DFT results

## K2TeSe4 in C2/m
r2SCAN+SOC results
spin splitting ΔE_VB: 0.00 meV
valence-band spin-splitting coefficient α: 0.00 eV Å
spin-orbit-induced spin splitting in the conduction band: 0.00 meV
linear spin-splitting coefficient of the conduction band: 0.00 eV Å

## cesium lead indium bromide (Cs3PbIn3Br8) in R-3m
r2SCAN+SOC results
spin splitting ΔE_VB: 0.00 meV
valence-band spin-splitting coefficient α: 0.00 eV Å
spin-orbit-induced spin splitting in the conduction band: 0.00 meV
linear spin-splitting coefficient of the conduction band: 0.00 eV Å

## As2S3 in Pnma
r2SCAN+SOC results
spin splitting ΔE_VB: 0.00 meV
valence-band spin-splitting coefficient α: 0.00 eV Å
spin-orbit-induced spin splitting in the conduction band: 0.00 meV
linear spin-splitting coefficient of the conduction band: 0.00 eV Å

## ordered Na2AuAs0.5P0.5 in Amm2
r2SCAN+SOC results
spin splitting ΔE_VB: 0.00 meV
spin-orbit-induced spin splitting in the conduction band: 0.00 meV
linear spin-splitting coefficient of the conduction band: 0.32 eV Å

## Cd3Te2Se in Cc
r2SCAN+SOC results
spin splitting ΔE_VB: 0.00 meV
spin-orbit-induced spin splitting in the conduction band: 0.00 meV

## potassium actinium tantalum oxide (KAc2TaO6) in C2/m
r2SCAN+SOC results
spin splitting ΔE_VB: 0.00 meV
valence-band spin-splitting coefficient α: 0.00 eV Å
spin-orbit-induced spin splitting in the conduction band: 0.00 meV
linear spin-splitting coefficient of the conduction band: 0.00 eV Å

## C10H12O8 in P-1
r2SCAN+SOC results
spin splitting ΔE_VB: 0.00 meV
valence-band spin-splitting coefficient α: 0.00 eV Å
spin-orbit-induced spin splitting in the conduction band: 0.00 meV
linear spin-splitting coefficient of the conduction band: 0.00 eV Å

## Bi5O7F in C2/m
r2SCAN+SOC results
spin splitting ΔE_VB: 0.00 meV
valence-band spin-splitting coefficient α: 0.00 eV Å
spin-orbit-induced spin splitting in the conduction band: 0.00 meV
linear spin-splitting coefficient of the conduction band: 0.00 eV Å

## PdRbHCl6 in P-1
r2SCAN+SOC results
spin splitting ΔE_VB: 0.00 meV
valence-band spin-splitting coefficient α: 0.00 eV Å
spin-orbit-induced spin splitting in the conduction band: 0.00 meV
linear spin-splitting coefficient of the conduction band: 0.00 eV Å

## NaLa2PaSe6 in R3
r2SCAN+SOC results
spin splitting ΔE_VB: 48 meV
valence-band spin-splitting coefficient α: 0.26 eV Å
spin-orbit-induced spin splitting in the conduction band: 44 meV

## C4H5FO2 in P21/c
r2SCAN+SOC results
spin splitting ΔE_VB: 0.00 meV
valence-band spin-splitting coefficient α: 0.00 eV Å
spin-orbit-induced spin splitting in the conduction band: 0.00 meV
linear spin-splitting coefficient of the conduction band: 0.00 eV Å

## SrCa2Sn3Te6 in C2/m
r2SCAN+SOC results
spin splitting ΔE_VB: 0.00 meV
valence-band spin-splitting coefficient α: 0.00 eV Å
spin-orbit-induced spin splitting in the conduction band: 0.00 meV
linear spin-splitting coefficient of the conduction band: 0.00 eV Å